Task: estimate the r2SCAN meta-GGA result for monoclinic Ni3CoFe8 (C2/m) (remark: doubtful: the cell and its end members may not have kept one structure).
Answer: Fe2Co–Fe2Ni mixing energy (I4/mmm endmembers as reference) 0.522 meV/atom